{"compound": "CuIn", "space_group": "P6/mmm", "system": "(101̄0) facet, t_film = 6.1 Å", "method": "PET-OMAD-S (machine-learned potential)", "E_surf [J/m2]": 1.09}
{"compound": "CaZn₄Ge₃", "space_group": "P4/mmm", "system": "Sn dopant on a Ge site (Sn_Ge) (8-fold site), 1 of 12 replaced", "method": "SCAN+rVV10", "N(E) within ~0.4 eV of EF [states/eV per atom]": 0.197}
{"compound": "NbPtS₂Se₂", "space_group": "Pm", "system": "nanosheet, number of layers: 1", "method": "PBEsol", "calculated E_gap [eV]": 0.00}
{"compound": "Hf₅Fe₄Pd", "space_group": "P4/mmm", "method": "PET-OMat-S (machine-learned potential)", "arithmetic mean of the Voigt and Reuss shear moduli [GPa]": 63.11, "aggregate Young's modulus Y (VRH) [GPa]": 167.0, "elastic stiffness constant C11 [GPa]": 265.6, "elastic stiffness constant C12 [GPa]": 85.13, "elastic stiffness constant C13 [GPa]": 116.8, "elastic stiffness constant C33 [GPa]": 249.9}